DFT results

Task: estimate the r2SCAN result for MgWRh2 (P4/mmm) (ε_biax = +1.5% in the (100) plane).
Answer: atomic volume 15 Å3/atom

Task: estimate the SevenNet-0 (machine-learned potential) result for hafnium mononitride (P-62m).
Answer: lowest optical phonon frequency at Γ (imaginary shown as negative) 80.24 cm⁻¹

Q: What does r2SCAN give for D022 vanadium trialuminide (applied [100]–[001] shear of +6.75%)?
A: The nearest-neighbor distance averaged over all atoms is 2.636 angstrom, the distance from vanadium to the closest atom in its first coordination shell is 2.648 angstrom and the maximum first-shell V–neighbour separation r_max is 2.889 angstrom.

Q: What does PBEsol give for Sr2Ca2Bi2S (I4/mmm)?
A: The bulk modulus is 38 GPa.